formula  system  functional  remark  result
Mg-doped layered hexagonal ZnO (41.7% of cation sites, layers held flat)  stress-free, one quasi-random Zn28Mg20O48 cell  LDA  not checked against measurements  lattice constant a 3.414 Å; lattice constant c 4.273 Å
w-AlN with Mg at 12.5% of the metal sites and charge-balancing vacancies at 4.17% of the N sites  stress-free, one quasi-random Al42Mg6N46 cell  HSE06  not checked against measurements  lattice constant a 3.149 Å; lattice constant c 5.001 Å
polar orthorhombic (Pca21) HfO₂ with Si on 3.12% of the cation sites and Sn on 3.12% of the cation sites  stress-free, one quasi-random Hf30SiSnO64 cell  r²SCAN+rVV10  not checked against measurements  lattice constant a 5.251 Å; lattice constant b 5.001 Å; lattice constant c 5.032 Å
polar orthorhombic Hf₀.₅Zr₀.₅O₂ (space group Pca2₁)  (111) film at +1% biaxial strain, one quasi-random Hf16Zr16O64 cell  LDA  not checked against measurements  lattice constant a 5.220 Å; lattice constant b 5.018 Å; lattice constant c 5.030 Å
wurtzite-type GaN with calcium substituted on 4.17% and niobium on 2.08% of the cation sites  stress-free, one quasi-random Ga45Ca2NbN48 cell  LDA  not checked against measurements  lattice constant a 3.183 Å; lattice constant c 5.166 Å
Pca2₁ Hf₀.₅Zr₀.₅O₂ with 3.12% Sr on cation sites, compensated by vacancies on 1.56% of O sites  (001) film at +2% biaxial strain, one quasi-random Zr16Hf15SrO63 cell  r²SCAN+rVV10  not checked against measurements  lattice constant a 5.367 Å; lattice constant b 5.147 Å; lattice constant c 5.029 Å
perovskite BaSnO3  (001) film at -3% biaxial strain, space group I4/mcm, pseudocubic axes a ≤ b  r²SCAN+rVV10  not checked against measurements  lattice constant a 3.997 Å; lattice constant b 3.997 Å; lattice constant c 4.219 Å; volume per formula unit 67.41 Å³; mean bond angle at the anions that join octahedra 173.0 degrees
wurtzite-type GaN with lithium substituted on 2.08% and zirconium on 4.17% of the cation sites  stress-free, one quasi-random Ga45Zr2LiN48 cell  r²SCAN  not checked against measurements  lattice constant a 3.204 Å; lattice constant c 5.195 Å